Calculated properties

Q: What does r²SCAN give for NbVWRu in F-43m?
A: The computed band gap is 0.00 eV.

Q: What does HSE06 give for Sn2ScNaF8 in P-1, triclinic?
A: The computed band gap is 5.22 eV.

Task: estimate the r²SCAN result for Al4InRhY in P4/mmm, tetragonal.
Answer: computed band gap 0.00 eV

Q: What does HSE06 give for TcLiCsI6 in P312, trigonal?
A: The computed band gap is 2.02 eV.